DFT results

Calculations on an O atom (bonded to 2 Ga and 1 Zn at 1.79 to 1.96 Å) in am-InGaZnO4 (undefected host, quenched structure no. 1) with r2SCAN meta-GGA (remark: such values missed their lab check; a learned potential made the glass) yield a NQCC C_Q for ¹⁷O of 4.93 MHz and an electric-field-gradient (EFG) asymmetry η of 0.65.
With DFT-LDA, we obtain for anatase TiO2 co-doped with 2 Sc and 2 Ta on Ti sites per 8 formula units (most stable ordering identified (P-1), optimized at zero stress, undistorted anatase axes labeled so that a ≤ b, single-domain state at 0 K and fixed strain) (remark: the same calculation in r2SCAN+rVV10 missed its lab check) a lowest principal value of the static dielectric constant κ of 17.7, a middle eigenvalue of the static dielectric tensor of 47.3 and an ε_static (largest eigenvalue) of 87.7.
Calculations on the gas-phase reaction AsH2(OiPr) → AsH2 + OiPr with ωB97M-V//PBE0-D3(BJ) (remark: not checked against measurements) yield an enthalpy of bond dissociation at 298 K of 276.5 kJ/mol, a Gibbs energy change on reaction at 298 K and 1 bar of 227 kJ/mol, a Gibbs energy change on reaction at 500 K and 1 bar of 193 kJ/mol and a Gibbs energy change on reaction at 700 K and 1 bar of 158 kJ/mol.
Calculations on interstitial B in rutile TiO2 (space group P42/mnm) (in the growth that favours it most, with chemical potentials relative to the elements of -0.83 eV for B) with r²SCAN with HSE06 band edges + a polaron self-interaction correction (remark: a lower state may be missing; not checked against measurements) yield a formation energy at the VBM for charge state +2 of -5.63 eV.
Calculations on the band of the Mo-O stretch of O bonded to Hf and Mo (the higher in wavenumber of 2 such; one mode per cell) at the reacting site after the step MoO2Cl2 → MoO2Cl* + Cl* on (-111)-oriented monoclinic HfO2 with a bare surface (cell covering 1.3 square nanometres) with rev-vdW-DF2 (remark: the product may have lower forms) yield a bond length averaged over the stretching bonds of 1.730 Å.
Calculations on the reaction Si-H + HF → Si-F + H2 of one molecule with one Si-H bond in silicon-rich hydrogenated amorphous silicon nitride (SiN:H) with 13% H (modelled as Si52N56H16) (at one 1.48 Å bond picked as typical, with the attacked Si bonded to 1 H, 2 N and 1 Si, and the leaving H to 1 Si) with r²SCAN on r²SCAN+rVV10 geometries (remark: barely checked against measurements; the glass is a bond-switching model; probably about 0.2 eV too low, to judge by coupled cluster on molecules) yield a saddle-point energy (isolated molecule + pristine glass taken as zero) of 1.44 eV and a reaction barrier measured from the molecule's most stable state beside the bond of 2.06 eV.
With transition-state theory on r²SCAN+rVV10, we obtain for the reaction [C2H3O]* + Ru(EtCp)2 → EtCp* + [C2H3O]Ru(EtCp)* (Ru(EtCp)2 = bis(ethylcyclopentadienyl)ruthenium) at a full inhibitor layer of acetic acid (bound by AcOH → C2H3O* + O* + ½ H2; 3.9 per nm²) on Mo (110), bare (in-plane cell area 1.54 nm², pressure of the gas 10 Pa) (remark: not checked against measurements; a product has no bond to the surface, and might desorb; an unconfirmed saddle; its electronic state is in doubt; the product can fall back, so it assumes a further step that takes 1 s; with estimated vibrations) a base-10 logarithm of the per-site net rate in s⁻¹ at 150 °C, assuming no competing reactions of -27.6, a base-10 logarithm of the per-site net rate in s⁻¹ at 250 °C, assuming no competing reactions of -25.1 and a base-10 logarithm of the per-site net rate in s⁻¹ at 350 °C, assuming no competing reactions of -23.3.
Calculations on the reaction Si-H* + MoCl5 → Si-Cl* + MoHCl4 at a full inhibitor layer of butylphosphonic acid (bound by BuPO3H2 + H* → PC4H10O3* + H2; 5.1 per nm²), less one molecule per cell, on Si(100)-(2×1) with two H per dimer, one on each dimer atom (cell footprint 1.18 nm²) with HSE06-D3(BJ)//r²SCAN+rVV10 (remark: not checked against measurements; a structure isn't fully relaxed; from a constrained structure, not a true saddle) yield a transition-state energy relative to the separated reactants of 1.32 eV and an ETS(inhibited) − ETS(uninhibited), each at its best site of 1.58 eV.